First-principles data

[PBE+D3(BJ)] HfTe₂ in P6₃mc, no. 186, freestanding sheet, 1-layer: cleaving energy = 0.46 J/m²